Mg2CdZnS4 [R3m, rhombohedral] by PBEsol → CBM effective mass 0.28 m₀
Au2WS4 [I-42m] by SG4 → CBM effective mass 0.46 m₀
Be2Sn2P3Bi [C2, monoclinic] by TASK → CBM effective mass 0.35 m₀
ordered PbS0.8Se0.2 [I4/mmm, tetragonal] by HSE06 → CBM effective mass 0.17 m₀